Simulation summary

MACE-MPA-0+D3(BJ) (machine-learned potential) predicts that BiTaO4 [Cmc21] has a heat of formation of -2.45 eV atom⁻¹. r²SCAN+rVV10 gives MoVS4 [P-3m1] a net magnetization of 0.16 μ_B/atom. revPBE predicts that the niobium phosphide NbP [I4_1md, No. 109] has an average volume per atom of 16.2 A^3/atom. MS2 gives an isolated sheet of GeSb2Te4 (remark: doubtful) an EA of 4.12 eV.